Computed values

NH$_{2}$/NH-terminated amorphous Si$_{3}$N$_{4}$ (4.3 NH$_{2}$/nm², 4.3 NH/nm²), band of the Si-N stretch of NH2 bonded to Si (mixed with the motion of the slab's own bonds; 6 modes per cell), in-plane cell area of 1.2 nm²
functional: DFT (PBEsol)
remark: not checked against measurements; one small patch, and a learned potential made the glass
integrated IR absorption intensity per cell, polarised along the surface normal: 110 km/mol

otherwise H-covered Ge(110), band of the Ge-H stretch of GeH bonded to three Ge (2 modes per cell) beside the reacting site before the step BH3(g) → BH2* + H* (at two bonded surface atoms (bare Ge and bare Ge)), 1.4 nm² cell
functional: DFT (PBEsol)
remark: not checked against measurements
integrated IR absorption intensity per cell, polarised along the surface normal: 29 km/mol

hydroxylated (101) face of α-cristobalite SiO$_{2}$ with 4.9 OH nm⁻² present as single silanols, band of the Si-O stretch of OH bonded to Si (mixed with the bend of OH bonded to Si; motion of the slab's own bonds; 5 modes per cell) at the reacting site before the step O-H* + Hf(NEtMe)4 → O-Hf(NEtMe)3* + HNEtMe, in-plane cell area of 1.6 nm²
functional: DFT (PBEsol)
remark: not checked against measurements
integrated IR absorption intensity per cell, polarised along the surface normal: 300 km/mol

bare Ru(0001), band of the antisymmetric deformation of CH3 bonded to C (8 modes per cell) at the reacting site after the step SiH3(NiPr2) → SiH3* + NiPr2*, 1.0 nm² cell
functional: DFT (PBEsol)
remark: not checked against measurements; the product may have lower forms
integrated IR absorption intensity per cell, polarised along the surface normal: 13 km/mol

bare Ir(111) surface, band of the C-C stretch of CH3 bonded to C (mixed with the bend of CH bonded to two C and Ru; one mode per cell) at the reacting site after the step Ru(EtCp)2 → C14H17Ru* + H* (Ru(EtCp)2 dissociates at a C-H bond of an ethyl's CH3), in-plane cell area of 1.0 nm²
functional: DFT (PBEsol)
remark: not checked against measurements; the product may have lower forms
integrated IR absorption intensity per cell, polarised along the surface normal: 0.0 km/mol

Si(001)-2×1 surface without adsorbates, band of the Ge-H stretch of GeH bonded to Ge and two Si (one mode per cell) at the reacting site after the step SiHCl3(g) → SiCl3* + H* (at the two atoms of one dimer (bare Ge and bare Ge)), in-plane cell area of 2.4 nm²
functional: r²SCAN+rVV10
remark: not checked against measurements; the product may have lower forms
integrated IR absorption intensity per cell, polarised along the surface normal: 14 km/mol

GaN(10-10), with one NH2 on each top Ga and one H on each top N, band of the symmetric N-H stretch of weakly hydrogen-bonded NH2 bonded to Ga (4 modes per cell) at the reacting site before the step N-H* + HfCl4 → N-HfCl3* + HCl, 1.0 nm² cell
functional: rev-vdW-DF2
remark: not checked against measurements
integrated IR absorption intensity per cell, polarised along the surface normal: 0.1 km/mol

hydroxylated ($\bar{1}$11)-oriented monoclinic HfO$_{2}$ surface with 2.3 × 10¹⁴ terminal and 2.3 × 10¹⁴ bridging OH per cm², band of the Hf-O stretch of O bonded to Hf and Mo (mixed with the skeletal bend at Mo bonded to four F and three O; symmetric Mo-F stretch of F bonded to Hf and Mo; one mode per cell) at the reacting site after the step O-MoF5* + H2O → O-MoF4(OH)* + HF (earlier: MoF6 binds at O-H and loses F as HF), in-plane cell area of 1.3 nm²
functional: r²SCAN+rVV10
remark: not checked against measurements; other bonds also changed, which the equation doesn't show; the product may have lower forms; less sure, as it couples to atoms that were held
integrated IR absorption intensity per cell, polarised along the surface normal: 25 km/mol

OH-terminated α-Al$_{2}$O$_{3}$(0001) with 15.3 bridging OH nm⁻², band of the O-H stretch of hydrogen-bonded OH bonded to two Al (the 3rd highest in wavenumber of 4 such; one mode per cell) at the reacting site after the step O-H* + (O)2HfCl2* → (O)3HfCl* + HCl (earlier: HfCl4 binds at O-H and loses Cl as HCl, then the grafted group loses Cl as HCl to another O-H), in-plane cell area of 1.4 nm²
functional: rev-vdW-DF2
remark: not checked against measurements; the product may have lower forms
integrated IR absorption intensity per cell, polarised along the surface normal: 0.7 km/mol

bare Cu(111) surface, band of the symmetric Cu-O stretch of O bonded to three Cu (one mode per cell) at the reacting site after the step MoO2Cl2 → MoOCl2* + O*, in-plane cell area of 0.9 nm²
functional: r²SCAN+rVV10
remark: not checked against measurements; the product may have lower forms
integrated IR absorption intensity per cell, polarised along the surface normal: 2.5 km/mol

bare (10$\bar{1}$0) surface of AlN, band of the rock of CH3 bonded to N (mixed with the antisymmetric N-C stretch of CH3 bonded to N; the lower in wavenumber of 2 such; 12 modes per cell) at the reacting site after the step Hf(NMe2)4 → Hf(NMe2)3* + NMe2*, in-plane cell area of 0.9 nm²
functional: rev-vdW-DF2
remark: not checked against measurements; the product may have lower forms
integrated IR absorption intensity per cell, polarised along the surface normal: 4.2 km/mol

amorphous InGaZnO$_{4}$ surface model (OH coverage = 6.9 nm⁻²), band of the Ti-Cl stretch of Cl bonded to Ti (mixed with the Ti-O stretch of OH bonded to Ga and Ti; the higher in wavenumber of 2 such; one mode per cell) at the reacting site after the step O-H* + TiCl4 → O-TiCl3* + HCl, in-plane cell area of 1.2 nm²
functional: rev-vdW-DF2
remark: not checked against measurements; one small patch, and a learned potential made the glass; the product may have lower forms
integrated IR absorption intensity per cell, polarised along the surface normal: 10 km/mol

bare Ta(110), band of the bend of CH bonded to two C and two Ta (mixed with the C-C stretch of CH bonded to two C and Ta; the 5th highest in wavenumber of 9 such; 2 modes per cell) at the reacting site after the step RuCp2 → Ru(C5H5)* + C5H5*, 1.2 nm² cell
functional: r²SCAN+rVV10
remark: not checked against measurements; the product may have lower forms
integrated IR absorption intensity per cell, polarised along the surface normal: 1.8 km/mol

bare (110) surface of GaAs, band of the rock of CH3 bonded to Si (mixed with the antisymmetric Si-C stretch of CH3 bonded to Si; the 3rd highest in wavenumber of 3 such; 3 modes per cell) at the reacting site after the step SiMe3(NMe2) → SiMe3* + NMe2*, in-plane cell area of 1.4 nm²
functional: DFT (PBEsol)
remark: not checked against measurements; the product may have lower forms; rough, from few k-points
in-plane infrared intensity I$_{x}$ + I$_{y}$ per cell: 22 km/mol

bare Mo(110) surface, band of the symmetric W-C stretch of C bonded to O and W (mixed with the skeletal bend at C bonded to O and W; one mode per cell) at the reacting site after the step W(CO)6 → W(CO)5* + CO*, in-plane cell area of 1.1 nm²
functional: DFT (PBEsol)
remark: not checked against measurements; the product may have lower forms
integrated IR absorption intensity per cell, polarised along the surface normal: 7.5 km/mol

bare W(110) surface, band of the bend of CH bonded to two C and two W (mixed with the bend of CH bonded to two C and W; C-C stretch of CH bonded to two C and W; the 3rd highest in wavenumber of 5 such; 2 modes per cell) at the reacting site after the step RuCp2 → Ru(C5H5)* + C5H5*, in-plane cell area of 1.1 nm²
functional: r²SCAN+rVV10
remark: not checked against measurements; the product may have lower forms
integrated IR absorption intensity per cell, polarised along the surface normal: 0.8 km/mol